DFT results

compound & symmetry & theory & Sc 3d contribution to N(E$_{F}$) in states per eV per Sc atom & Ir 5d contribution to N(E$_{F}$) in states per eV per Ir atom & O 2p contribution to N(E$_{F}$) in states per eV per O atom \\
\hline
monoclinic IrLi$_{2}$O$_{6}$Sc & P2$_{1}$/c & DFT (r2SCAN) & 0.039 & 0.81 & 0.25 \\